According to r2SCAN with the gap of HSE06, with independent particles, LiYGe2Se4 (space group Cm) has a highest principal refractive index n$_{max}$ (1310 nm) of 4.13.
According to r2SCAN with the gap of HSE06, with independent particles, Li$_3$YAs$_2$ (space group P$\bar{3}$m1, #164) has a highest principal refractive index n$_{max}$ (1310 nm) of 3.34.